r2SCAN+rVV10 predicts that a neutral Co-site vacancy in LaCoN3 in No. 2 (30-atom supercell, elemental reference states) has an energy of formation of 1.01 eV.

PET-OMat-S (machine-learned potential) predicts that a neutral Ga-site vacancy (5-fold site) in La2Au4Ga3Sb in No. 115 (30-atom supercell, elemental reference states) has an energy of formation of 1.11 eV.

OFR2 gives the neutral Al self-interstitial in In4GaAlAs6 in No. 6 (24-atom supercell, elemental reference states) (remark: doubtful: it includes the strain energy of another functional's geometry) an energy of formation of 1.89 eV.

HSE06+D3(BJ) predicts that a neutral Nb-on-Te antisite defect (site 2 of 3) in HfNbSeTe3 in No. 6 (24-atom supercell, elemental reference states) (remark: doubtful: it includes the strain energy of another functional's geometry) has an energy of formation of 3.43 eV.

PET-OMAD-S (machine-learned potential) gives a neutral Zn interstitial in Zr4Zn2In5 in P2/m (33-atom cell, from the pure elements) an energy of formation of 0.86 eV.

HSE06 gives a neutral La vacancy (next to 3 Pd and 4 Zn) in La2PdZn in P21/m (32-atom cell, from the pure elements) (remark: doubtful: it includes the strain energy of another functional's geometry) an energy of formation of 2.20 eV.

r2SCAN+SOC predicts that a neutral Y-site vacancy (site 1 of 2) in Y3Ag2Si4 in No. 12 (27-atom supercell, elemental reference states) (remark: doubtful: it includes the strain energy of another functional's geometry) has an energy of formation of 3.85 eV.

r²SCAN gives a neutral Pt vacancy in Y4PtAl3 in Pmm2 (32-atom cell, from the pure elements) an energy of formation of 3.49 eV.

GGA-PBEsol gives a neutral In-on-Pd antisite defect in HfPd2In in No. 123 (32-atom supercell, elemental reference states) an energy of formation of 1.52 eV.

GGA-PBEsol predicts that the neutral Zn self-interstitial in LaZnGa3 in No. 107 (25-atom supercell, elemental reference states) has an energy of formation of 2.88 eV.

rVV10 predicts that a neutral Sb vacancy in Bi2Sb2SeTe5 in C2/m (40-atom cell, from the pure elements) has an energy of formation of 1.97 eV.

PET-OMAD-S (machine-learned potential) predicts that a neutral B-on-Al antisite defect (site 2 of 3) in Al3BN2P2 in No. 156 (32-atom supercell, elemental reference states) has an energy of formation of 3.09 eV.

GGA-PBEsol gives a neutral In-on-B antisite defect in InAl2BP4 in No. 6 (32-atom supercell, elemental reference states) an energy of formation of -1.37 eV.

PET-MAD-S 1.6 (machine-learned potential) gives a neutral Ba vacancy in BaYIn2 in P4/mmm (32-atom cell, from the pure elements) an energy of formation of 2.28 eV.

PET-MAD-S 1.6 (machine-learned potential) predicts that a neutral Pt-on-Au antisite defect in PtAu2 in No. 139 (Pt-rich environment, 27 atoms per supercell) has an energy of formation of 0.19 eV.

PET-OMat-S (machine-learned potential) gives a neutral Nb-on-Ta antisite defect (site 2 of 2) in TaNb2P3 in No. 8 (48-atom supercell, elemental reference states) an energy of formation of -0.12 eV.

GGA-PBEsol predicts that a neutral Al-on-Au antisite defect in ZrAuAl2 in No. 123 (32-atom supercell, elemental reference states) has an energy of formation of -0.01 eV.

r2SCAN+rVV10 gives a neutral V vacancy in ZrVMn4 in F-43m (24-atom cell, from the pure elements) (remark: doubtful) an energy of formation of 4.11 eV.

r²SCAN gives a neutral Se-on-Te antisite defect (site 1 of 3) in SnGe3SeTe3 in No. 6 (32-atom supercell, elemental reference states) an energy of formation of -0.17 eV.

GGA-PBEsol predicts that a neutral P-site vacancy (site 2 of 2) in In6P2As3Sb in No. 1 (24-atom supercell, elemental reference states) has an energy of formation of 2.14 eV.

r²SCAN predicts that neutral interstitial H in HfTi3VN5 in No. 8 (30-atom supercell, elemental reference states) has an energy of formation of 2.10 eV.

r2SCAN+D3(BJ) gives a neutral S-on-Se antisite defect (site 2 of 3) in TaW3S2Se6 in No. 187 (48-atom supercell, elemental reference states) an energy of formation of -0.52 eV.

HSE06 predicts that a neutral Ge-site vacancy in LaMnGe in No. 129 (24-atom supercell, elemental reference states) (remark: doubtful: it includes the strain energy of another functional's geometry) has an energy of formation of 2.57 eV.

optPBE-vdW gives a neutral Ge vacancy in Sc6Ge2PS3 in C2/m (36-atom cell, from the pure elements) (remark: doubtful: it includes the strain energy of another functional's geometry) an energy of formation of 1.98 eV.

rVV10 gives a neutral Pt-on-Sn antisite in Sn2PtSe6 in P-31m (27-atom cell, from the pure elements) an energy of formation of 0.05 eV.

PET-OMAD-S (machine-learned potential) predicts that a neutral Ga-site vacancy (site 2 of 3) in Ca4MgGa3 in No. 123 (32-atom supercell, elemental reference states) has an energy of formation of 1.32 eV.

HSE06 predicts that a neutral Sn-site vacancy in SrPd2SnAs in No. 129 (30-atom supercell, elemental reference states) (remark: doubtful: it includes the strain energy of another functional's geometry) has an energy of formation of 1.88 eV.

r2SCAN+D4 predicts that neutral interstitial H in Al4N3P in No. 36 (48-atom supercell, elemental reference states) (remark: doubtful: it includes the strain energy of another functional's geometry) has an energy of formation of 1.55 eV.

r²SCAN gives a neutral C-site vacancy in Y4CNO2 in No. 139 (32-atom supercell, elemental reference states) an energy of formation of 1.99 eV.

r²SCAN predicts that a neutral Rh-on-Si antisite defect in IrRhCuSi in No. 216 (32-atom supercell, elemental reference states) has an energy of formation of 2.77 eV.

r²SCAN predicts that a neutral In vacancy in Y5InAl2 in Fmmm (32-atom cell, from the pure elements) has an energy of formation of 2.99 eV.

r²SCAN predicts that a neutral Br-on-In antisite (site 2 of 2) in CaIn2PbBr6 in R3 (30-atom cell, from the pure elements) has an energy of formation of 1.72 eV.